Ru4Al3P (Pmmm) by r²SCAN -> interband ε2 (0.5 eV) 30, interband ε2 (0.75 eV) 15, interband ε2 (1 eV) 7.5, interband ε2 (1.25 eV) 4.3, interband ε2 (1.5 eV) 4.0, interband ε2 (2 eV) 7.3
Y4AgTeSe2 (P2/m) by r2SCAN+rVV10 -> interband ε2 (0.5 eV) 37, interband ε2 (0.75 eV) 29, interband ε2 (1 eV) 27, interband ε2 (1.25 eV) 18, interband ε2 (1.5 eV) 14, interband ε2 (2 eV) 9.1
TaNi6Cu5 (P2/m) by r²SCAN -> interband ε2 (0.5 eV) 85, interband ε2 (0.75 eV) 68, interband ε2 (1 eV) 50, interband ε2 (1.25 eV) 43, interband ε2 (1.5 eV) 38, interband ε2 (2 eV) 25
Ti2FeAu (P4/mmm) by r²SCAN -> interband ε2 (0.5 eV) 59, interband ε2 (0.75 eV) 50, interband ε2 (1 eV) 36, interband ε2 (1.25 eV) 24, interband ε2 (1.5 eV) 18, interband ε2 (2 eV) 16